Formula & System & Method & Remark & Result \\
\hline
amorphous In-Ga-Zn oxide (In:Ga:Zn = 1:2:1) & O atom (neighbours Ga at 1.86 Å (which has 5 O), Ga at 1.87 Å (4 O), Zn at 1.92 Å (4 O); 3.73 Å from the defect) at interstitial H (charge -1; as H on metal; nearest metals Zn at 1.6 Å, Ga at 1.9 Å, Ga at 3.0 Å, Ga at 3.1 Å and Ga at 3.2 Å) & LAK ΔSCF on r²SCAN geometries & not checked against measurements; a learned potential made the glass; usually not the lowest form at this charge; without the cell's charged background, about 0.2 eV higher per unit of positive charge & XPS chemical shift ΔE$_{b}$ of the O 1s level relative to its mean in the defect-free film -0.51 eV \\
monoclinic hafnium dioxide & calcium–sulfur defect pair (Ca$_\text{Hf}$–S$_\text{O}$), charge 0, on the O site with 3 Hf at 2.04 to 2.14 Å, atom: O with 1 S at 1.70 Å, 2 Hf at 2.11 to 2.44 Å and 1 Ca at 2.24 Å, 1.7 Å from the defect & HSE06 ΔSCF on r²SCAN geometries & such values missed their lab check & oxygen 1s core-electron binding energy minus its value at the same site in the defect-free lattice 1.72 eV; O 1s BE shift referenced to the mean over O sites in the pristine host 1.46 eV \\
a-Ga-Zn-O (cation ratio Ga:Zn = 1:1) & O atom (neighbours Ga at 1.83 Å (which has 4 O), Ga at 1.85 Å (4 O), Zn at 2.05 Å (4 O)), pristine, quenched model 3 & LAK ΔSCF on r²SCAN geometries & not checked against measurements; a learned potential made the glass & XPS chemical shift ΔE$_{b}$ of the O 1s level relative to its mean in the defect-free film -0.13 eV \\
ZrO$_{2}$ on Al$_{2}$O$_{3}$ (both amorphous) & O atom (bonded to 3 Zr at 2.01 to 2.17 Å; 2.4 Å from the defect's centre; 1.5 Å into the amorphous ZrO2 from the interface) at an O vacancy (charge -1; spin moment 1 μB; 0.1 Å into the amorphous Al2O3 from the interface) in a stack & r²SCAN ΔSCF on HSE06 geometries & atoms' shifts narrowly missed their lab check; one small model of the interface; the mean of any spin-split line & O 1s chemical shift relative to the same atom in the absence of the defect -0.03 eV \\